Calculated properties

Crystal	Space group	System	Theory	Remark	Result
Al1 Ru1	Pm-3m	Cu substituting for Al at the (110) antiphase boundary, displacement vector 1/2[1-11], after lateral displacement from the ideal structure	DFT-r2SCAN	not checked against measurements	ΔE_seg (site adjacent to the fault plane, nearest position, negative = segregation favored) -0.359 eV
Si2 Ta1	P6222	Zr_Ta at the (0001) stacking fault, fault vector 1/6[2-1-10]	PBEsol on r2SCAN geometries	not checked against measurements	ΔE_seg (site adjacent to the fault plane, nearest position, negative = segregation favored) -0.009 eV
Ga1 P1	F-43m	germanium on a phosphorus site at a coherent twin boundary (CTB) on (111), rotational twin, charge state -1	HSE06 on r2SCAN geometries (VASP)	not checked against measurements; uncertain by about 0.005 eV from the potential step across the fault	dopant segregation energy at the site closest to the fault plane, taken from the side of the polar fault with the lower dopant energy, negative values meaning segregation is favored 0.001 eV; minimum segregation energy over sites near the planar fault, for the side of the polar fault on which the defect has the lower energy, negative if bound to the fault 0.000 eV
Si	Fd-3m	Sc_Si at the ESF on the (111) plane, charge state -1	PBEsol on rescaled r2SCAN geometries (VASP)	not checked against measurements; a lower structure may be missing	ΔE_seg (site adjacent to the fault plane, nearest position, negative = segregation favored) -0.367 eV